Calculated properties

formula & space group & theory & G_H [GPa] & Young's modulus (Voigt–Reuss–Hill average) [GPa] & elastic constant C11 [GPa] & elastic constant C12 [GPa] & elastic constant C13 [GPa] & elastic constant C33 [GPa] \\
\hline
ordered AlP0.25As0.75 & R3m, rhombohedral & PET-OMat-S (machine-learned potential) & 40.92 & 103.0 & 132.4 & 44.16 & 35.48 & 142.8 \\
D022 TaNi3 & - & PET-OMAD-S (machine-learned potential) & 106.9 & 276.8 & 325.9 & 191.4 & 162.8 & 335.6 \\